crystal  case  functional  remark  isotropic ¹¹B hyperfine coupling constant [MHz]  ¹¹B anisotropic hyperfine constant b (A∥ = a + 2b) [MHz]
hexagonal BN  missing boron atom, at the measured lattice, charge -2, spin 1/2, about Cs symmetry, nucleus: B with 3 N at 1.43 to 1.45 Å, 3.78 Å from the atom with the most spin, mean of 2 alike  r2SCAN on HSE06 geometries  in a test radical the isotropic part was over 25% off the all-electron value  2.37  0.57